DFT results

Crystal; System; Method; Remark; Result
CoSi2 deposition by thermal ALD with successive exposures of silicon-terminated CoSi2(111) to Co(C5H7O2)2, SiHCl3 and H2; doses: 10 Pa for 2 s then 100 Pa for 10 s then 100 Pa for 10 s, with 5 s purges, acac: acetylacetonate; a mean-field microkinetic model on optB88-vdW//rev-vdW-DF2 (worse than guessing on published processes); "this model missed its lab check; growth from the precursor alone may be false; the model has no sink for the precursor's carbon, so any that stays limits growth; some by-products' volatility is assumed; saturation is unsure, as dense layers rebuild the surface; no growth of CoSi2, with solid SiO2 favoured; that may be false, as this functional puts deposition too far uphill; not yet steady"; "net Co GPC at 200 °C 0.00 atoms/nm²; net Si GPC at 200 °C 0.029 atoms/nm²"
thermal ALD of CoSi on Co/Si-terminated CoSi(100) from CoCl2, then SiH4; doses: 10 Pa for 2 s then 100 Pa for 10 s, with 5 s purges; a mean-field microkinetic model on r²SCAN+rVV10//rev-vdW-DF2 (worse than guessing on published processes); "this model missed its lab check; growth from the precursor alone may be false; some by-products' volatility is assumed; the slab's lower magnetic state isn't used; self-limited growth, off the film's composition"; "net Co GPC at 200 °C 0.26 atoms/nm²; net Si GPC at 200 °C 0.51 atoms/nm²; net Co GPC at 300 °C 9.2 atoms/nm²; net Si GPC at 300 °C 18 atoms/nm²"